{"compound": "clean (001) face of HfO2 in the monoclinic phase", "system": "surface Hf atom (bonded to H and 6 O; 1.1 Å below the adsorbate-free surface's top heavy atom) beside reacted trisilylamine (split into H8NSi3 (on Hf and O) and H (on Hf)), adsorbate coverage of 0.95 per nm²", "method": "HSE06 ΔSCF on r2SCAN+rVV10 geometries", "remark": "its lab check passed, but had no case like this; the surface is metastable, as it has a lower form; its calibration, in a metal, may not carry over; other products may be lower; less sure for a transition metal in a compound", "core-level Hf 4f7/2 binding energy (from the vacuum level of the adsorbate-free surface, calibrated to one measured line) [eV]": 22.09}